Simulation summary

Compound; Symmetry; Theory; Remark; net magnetization [μB per atom]
Li8Sb2O8(O2); No. 2; r2SCAN meta-GGA; -; 0.00
Li3Cu5Hf2S8; P-42m; DFT (PBE); -; 0.00
Ba2P7Cl; P21/m; DFT (PBE); -; 0.00
LaMnI; P-3m1; r2SCAN+rVV10; -; 0.00
Na2SrSn; No. 216; r2SCAN meta-GGA; -; 0.00
ScNiAlSi; Cmc21; DFT (PBE); -; 0.00
SrMnSiTe4; No. 82; DFT (PBEsol); -; 0.00
K4SeS2; No. 166; r2SCAN+rVV10; -; 0.00
NaAu2; No. 227; r2SCAN meta-GGA; -; 0.00
K2MnO4; No. 62; r2SCAN+U; the magnetic order is undecided; 0.14
GaRh3Se5; No. 31; r2SCAN+rVV10; -; 0.00
vacancy-ordered double perovskite Cs2TeI6; -; r2SCANh; -; 0.00
LiSbS2; No. 15; r2SCAN+rVV10; -; 0.00
YRhPt2; No. 123; r2SCAN meta-GGA; -; 0.00
K2TiO3; No. 63; DFT (PBE); -; 0.00
Na3As; No. 194; r2SCAN meta-GGA; -; 0.00